Calculated properties

Q: What does HSE06 give for Al3Ga2Ta (P-4m2) (remark: without LO-TO splitting)?
A: The highest optical phonon frequency at Γ is 325 1/cm.

Q: What does r²SCAN give for Pb3S2Se2Sn (Cmmm) (remark: without LO-TO splitting)?
A: The highest optical phonon frequency at Γ is 216 1/cm.

Task: estimate the PET-OMat-S (machine-learned potential) result for Ga3InPSb3 (P3m1) (+2% uniaxial strain along [0001], other dimensions held) (remark: without LO-TO splitting).
Answer: highest optical phonon frequency at Γ 305 1/cm

Q: What does PBEsol give for CaSe8Sr3 (P2) (+2.4% uniaxial strain along [001], other dimensions held) (remark: without LO-TO splitting)?
A: The highest optical phonon frequency at Γ is 230 1/cm.

Task: estimate the PET-OMAD-S (machine-learned potential) result for TeZr (P-6m2) (remark: without LO-TO splitting).
Answer: highest optical phonon frequency at Γ 210 1/cm

Task: estimate the SG4 result for FH2K3 (Immm) (at 4.5 GPa) (remark: without LO-TO splitting).
Answer: highest optical phonon frequency at Γ 816 1/cm

Q: What does r²SCAN give for CdZn6S7 (R3m) (+1.8% shear strain between [11-20] and [0001]) (remark: without LO-TO splitting)?
A: The highest optical phonon frequency at Γ is 348 1/cm.

Q: What does r²SCAN give for Ga6InP7 (Imm2) (+2.4% biaxial strain in the (001) plane, other dimensions held) (remark: without LO-TO splitting)?
A: The highest optical phonon frequency at Γ is 365 1/cm.

Task: estimate the PET-OMat-S (machine-learned potential) result for InN2Sc (P4mm) (remark: without LO-TO splitting).
Answer: highest optical phonon frequency at Γ 612 1/cm

Task: estimate the MACE-MPA-0 (machine-learned potential) result for Pb3PtSr (I4mm) (at 5 GPa) (remark: without LO-TO splitting).
Answer: highest optical phonon frequency at Γ 164 1/cm

Task: estimate the PET-OMat-S+D3(BJ) (machine-learned potential) result for GeMgN4Sc2 (I-42m) (remark: without LO-TO splitting).
Answer: highest optical phonon frequency at Γ 680 1/cm

Task: estimate the PBEsol result for AlInSe2 (R3m) (remark: without LO-TO splitting).
Answer: highest optical phonon frequency at Γ 342 1/cm

Task: estimate the r²SCAN result for Mg2RaS2Te (Immm) (on the lattice of RaMg2SeS2) (remark: without LO-TO splitting).
Answer: highest optical phonon frequency at Γ 350 1/cm

Task: estimate the HISS result for NbRh3 (Pm-3m) (remark: without LO-TO splitting).
Answer: highest optical phonon frequency at Γ 247 1/cm

Task: estimate the HISS result for α-Ta2C (P-3m1) (remark: without LO-TO splitting).
Answer: highest optical phonon frequency at Γ 694 1/cm

Task: estimate the SOGGA11 result for Pd2Ti (I4/mmm) (-1% uniaxial strain along [001]) (remark: without LO-TO splitting).
Answer: highest optical phonon frequency at Γ 197 1/cm